Simulation summary

transition-state theory on r²SCAN+rVV10 gives the reaction [C4H9S]* + Mo(NtBu)2(NMe2)2 → NMe2* + [C4H9S]Mo(NtBu)2(NMe2) (Mo(NtBu)2(NMe2)2 = bis(tert-butylimido)bis(dimethylamido)molybdenum) at a full inhibitor layer of butanethiol (bound by BuSH → C4H9S* + ½ H2; 5.6 per nm²) on clean (100) surface of TiN (A = 1.78 nm², P = 10 Pa) (remark: not checked against measurements; from a constrained structure, not a true saddle; the reference layer relaxed to a lower form; with estimated vibrations) a log10 of the prefactor of the reaction from the adsorbed state in s⁻¹ (250 °C) of 8.6 and a log10 of the rate constant of the reaction from the adsorbed state in s⁻¹ (250 °C) of -69.9.

transition-state theory on r²SCAN+rVV10 predicts that the reaction O-[C3H9Si]* + SiH2I2 → O-SiH2I* + [C3H9Si]I at a full inhibitor layer of (dimethylamino)trimethylsilane (bound by SiMe3(NMe2) + H* → SiC3H9* + C2H7N; 0.7 per nm²) on methylated amorphous SiO2 (a model of SiOCH), with 2.8 Si-CH3 and 1.4 OH per nm² (1.45 nm² cell, gas at 10 Pa) (remark: not checked against measurements; one patch of a glass that a learned potential made; the slab may have a lower form; with estimated vibrations) has a log10 of the prefactor of the reaction from the adsorbed state in s⁻¹ (400 °C) of 12.1 and a log10 of the rate constant of the reaction from the adsorbed state in s⁻¹ (400 °C) of -4.9.

transition-state theory on r²SCAN+rVV10 gives the reaction [C3H7O]* + HfCp(NMe2)3 → NMe2* + [C3H7O]Hf(C5H5)(NMe2)2 (HfCp(NMe2)3 = (cyclopentadienyl)tris(dimethylamido)hafnium) at a full inhibitor layer of isopropanol (bound by iPrOH → C3H7O* + ½ H2; 3.8 per nm²) on bare Ru(0001) surface (A = 1.57 nm², P = 10 Pa) (remark: not checked against measurements; an unconfirmed saddle; with estimated vibrations) a log10 of the prefactor of the reaction from the adsorbed state in s⁻¹ (250 °C) of 8.4 and a log10 of the rate constant of the reaction from the adsorbed state in s⁻¹ (250 °C) of -7.4.

transition-state theory on r²SCAN+rVV10 predicts that the reaction [C5H14NSi]* + Hf(OtBu)4 → OtBu* + [C5H14NSi]Hf(OtBu)3* (Hf(OtBu)4 = tetrakis(tert-butoxo)hafnium) at a full inhibitor layer of (dimethylamino)trimethylsilane (bound by SiMe3(NMe2) → SiC5H14N* + ½ H2; 2.0 per nm²) on bare W(110) surface (A = 1.48 nm², P = 10 Pa) (remark: not checked against measurements; from a constrained structure, not a true saddle; with estimated vibrations) has a log10 of the prefactor of the reaction from the adsorbed state in s⁻¹ (250 °C) of 9.7 and a log10 of the rate constant of the reaction from the adsorbed state in s⁻¹ (250 °C) of -17.4.